Calculations on Ba5Mg4Ag in P4/mmm with r²SCAN yield a ħω_p of 3.52 eV, an rms band velocity at the Fermi level of 4.62 ×10⁵ m/s, a resistivity–mean free path product (ρλ) of 19.6 ×10⁻¹⁶ Ω m², an ωp,min of 3.06 eV, a plasma frequency along the direction where it is highest of 3.74 eV and a ρλ product along the best axis of 16.8 ×10⁻¹⁶ Ω m².